HfWCN (P31m) was studied in PBE (remark: doubtful: it includes the strain energy of another functional's geometry), where its E_mix (ref. HfWN2 and HfWC2, both P-6m2) equals -79.65 meV atom⁻¹.